According to r2SCAN+rVV10, cubic La3CaAs4 (space group No. 221) has a shear modulus of 30.0 GPa, a Young's modulus of 77.9 GPa, a Poisson ratio of 0.30, a density of 5.44 g/cm³, a hydrostatic bulk modulus of 65.3 GPa and a universal anisotropy index of 1.4. At the r2SCAN level, trigonal Ga2Cu3Ni4 (space group No. 164) shows a reflectance (450 nm) of 48 %, a reflectance (550 nm) of 56 %, a reflectance (633 nm) of 60 % and a reflectance (650 nm) of 61 %. At the r2SCAN level, Mg5Ta3N8 (space group R-3m) shows a unscreened plasma energy of free electrons of 3.33 eV, a least unscreened plasma energy over polarisations of 2.70 eV, a lowest plasmon of 1.27 eV, a width of clear window above plasmon of 0.25 eV, a sunlight absorbed by an opaque piece of 69 % and a daylight through a 10 nm film of 78 %. According to r2SCAN, YCr4C4 (space group I4/m) has an elastic constant (C16) of -3.7 GPa. At the r2SCAN level, the 193Ir Mössbauer resonance in orthorhombic IrCoSc (space group No. 74) shows an isomer shift against Ir metal (Ir) of 1.44 mm/s. According to r2SCAN+rVV10, monoclinic Zn(HSeO3)2·4H2O (space group No. 15) has a nearest neighbours (H–O) of 0.98 Å, a nearest neighbours (Se–O) of 1.68 Å and a nearest neighbours (Zn–O) of 2.02 Å. According to r2SCAN+U+rVV10, trigonal CrLiRb2Br6 (space group No. 164) has a mean electron effective mass of 2.80 m_e. At the r2SCAN level, monoclinic Zn3Au6Ag2 (space group No. 12) shows a states at the Fermi level of 0.25 per eV per atom. According to r2SCAN+rVV10 shifted to the HSE06 gap, trigonal PuNaRbBr6 (space group No. 163) has a refractive index at 589 nm (across c) of 1.88 and a refractive index at 589 nm (along c) of 1.84. At the r2SCAN+U level, orthorhombic VZrRbF7 (space group No. 63) shows a volume of 15.2 Å³/atom. At the HSE06 level, monoclinic PtLaTe (space group No. 12) shows a calculated least direct gap of 0.88 eV, a calculated band gap with spin-orbit coupling of 0.07 eV and a calculated least direct gap with spin-orbit coupling of 0.83 eV. According to r2SCAN, tetragonal CuPtCa2N (space group No. 123) has an interband ε2 (0.5 eV) of 15, an interband ε2 (0.75 eV) of 12, an interband ε2 (1 eV) of 11, an interband ε2 (1.25 eV) of 13, an interband ε2 (1.5 eV) of 13 and an interband ε2 (2 eV) of 20. According to r2SCAN+rVV10 shifted to the HSE06 gap, Y6NiBr10 (space group P-1) has a calculated onset above band gap of 0.12 eV, an onset of direct absorption at 10 per μm of 1.20 eV, a direct absorption at 589 nm of 9.9 per μm and an efficiency of an ideal solar cell 0.5 μm thick by direct absorption of 25.7 %. According to r2SCAN+rVV10, monoclinic Sr6Se5 (space group No. 12) has a nearest neighbours (Sr–Se) of 3.11 Å. At the r2SCAN+rVV10 level, tetragonal TlAgAt2 (space group No. 140) shows a distance to the next valence band of 0.24 eV. At the r2SCAN level, hexagonal InRhHo (space group No. 189) shows a bulk modulus of 110 GPa. According to r2SCAN, orthorhombic InNiY (space group No. 62) has a mean Bader charge (Y) of 1.59 e, a mean Bader charge (Ni) of -1.13 e and a mean Bader charge (In) of -0.46 e. At the r2SCAN level, orthorhombic Au5Sb (space group No. 65) shows a mean interband ε2 from 800 to 2500 nm of 48. At the r2SCAN+U level, orthorhombic Fe3MnO5 (space group No. 63) shows a shear modulus of 64.0 GPa, a Young's modulus of 172 GPa, a Poisson ratio of 0.34, a density of 5.45 g/cm³, a hydrostatic bulk modulus of 183 GPa and a universal anisotropy index of 0.86. According to r2SCAN+U, tetragonal MnZnBi2O6 (space group No. 99) has a largest spin moment within a sphere of 2.43 μB. According to r2SCAN, SrCa2Cu9 (space group R-3m) has a resistivity times mean free path along worst axis of 17.6 ×10⁻¹⁶ Ω m². According to r2SCAN shifted to the HSE06 gap, monoclinic AmFr2O2F4 (space group No. 12) has an onset of direct absorption at 1 per μm of 5.03 eV, a calculated onset above band gap of 1.31 eV, an onset of direct absorption at 10 per μm of 5.35 eV, a direct absorption at 589 nm of 0.00 per μm and an efficiency of an ideal solar cell 0.5 μm thick by direct absorption of 0.0 %. At the r2SCAN level, orthorhombic In6Pd6Ca (space group No. 71) shows an electrons per atom (filled shells, Pd 4d) of 9.3, a band centre from the Fermi level (filled shells, Pd 4d) of -3.09 eV, an electrons per atom (filled shells, In 5s) of 1.2, a band centre from the Fermi level (filled shells, In 5s) of -5.62 eV, an electrons per atom (filled shells, In 5p) of 2.1 and a band centre from the Fermi level (filled shells, In 5p) of -3.22 eV. At the r2SCAN level, monoclinic ScMgCa2Se4 (space group No. 10) shows a shear modulus of 40.9 GPa, a Young's modulus of 101 GPa, a Poisson ratio of 0.23, a density of 4.20 g/cm³, a hydrostatic bulk modulus of 62.8 GPa and a universal anisotropy index of 0.31. At the r2SCAN+U level, trigonal Mo2FeKO8 (space group No. 164) shows an electron mass (in the ab plane) of 2.2 m_e. According to r2SCAN, tetragonal Al2Sr (space group No. 129) has a mean Bader basin volume (Sr) of 22.5 Å³ and a mean Bader basin volume (Al) of 28.1 Å³. According to r2SCAN, hexagonal In3Rh2NiMg3 (space group No. 189) has a permittivity at 633 nm (ε1) of -7.3 and a permittivity at 633 nm (ε2) of 15. According to r2SCAN+U shifted to the HSE06 gap, orthorhombic UCaO3 (space group No. 51) has a calculated onset above band gap of 0.13 eV, an onset of direct absorption at 10 per μm of 3.20 eV, a direct absorption at 589 nm of 0.00 per μm and an efficiency of an ideal solar cell 0.5 μm thick by direct absorption of 13.2 %. According to HSE06, Cu2MnSnSe2S2 (space group C2) has a calculated band gap of 1.09 eV. At the r2SCAN level, Y2InGe2 (space group Cmmm) shows an interband ε2 (0.5 eV) of 54, an interband ε2 (0.75 eV) of 37, an interband ε2 (1 eV) of 32, an interband ε2 (1.25 eV) of 28, an interband ε2 (1.5 eV) of 27 and an interband ε2 (2 eV) of 25. At the r2SCAN level, PaSiB (space group P-6m2) shows a nearest neighbours (Si–B) of 2.03 Å and a nearest neighbours (Pa–Si) of 2.93 Å. At the r2SCAN+rVV10 level, trigonal MoW2Se2S4 (space group No. 156) shows an electrons per atom (filled shells, S 3p) of 4.3 and a band centre from the valence band top (filled shells, S 3p) of -4.13 eV.